{"formula": "amorphous Ta2O5 with 4.7 OH per 100 Å² of surface", "case": "reaction HfCpCl3 → Hf(C5H5)Cl2* + Cl* (HfCpCl3 = trichloro(cyclopentadienyl)hafnium), 1.27 nm² cell", "xc": "HSE06-D3(BJ)//r2SCAN+rVV10", "remark": "not checked against measurements; one patch of a glass that a learned potential made; the slab has a lower form", "reaction energy (from the separated reactants to the adsorbed products) [eV]": -1.99}
{"formula": "clean AlAs(110)", "case": "reaction Te (adatom) + As (top layer) → Te (top layer) + As (adatom) (an adatom's exchange into the top layer), 1.36 nm² cell", "xc": "r2SCAN+rVV10", "remark": "not checked against measurements", "reaction energy [eV]": 0.03}